With r2SCAN on HSE06 geometries, we obtain for a chlorine atom occupying a nitrogen lattice site (ClN) in wurtzite AlN (space group P6$_{3}$mc, no. 186) (charge -1, spin 1/2, about Cs symmetry, nucleus: Al with 4 N at 1.92 to 2.03 Å, 2.69 Å from the atom with the most spin) (remark: the isotropic part lacks core polarization) a ²⁷Al isotropic hyperfine coupling constant of -32.1 MHz and a ²⁷Al dipolar hyperfine coupling b (A$_{∥}$ = a$_{iso}$ + 2b) of -3.05 MHz. Calculations on N on O's site next to N on O's site in alpha-Al2O3 (space group R-3c) (charge +2, spin 1, about C1 symmetry, nucleus: Al with 5 O at 1.83 to 1.98 Å and 1 N at 2.12 Å, 2.9 Å from the atom with the most spin) with HSE06 (remark: the isotropic part lacks core polarization) yield a ²⁷Al isotropic hyperfine coupling constant of 18.6 MHz and a ²⁷Al dipolar hyperfine coupling b (A$_{∥}$ = a$_{iso}$ + 2b) of 3.42 MHz.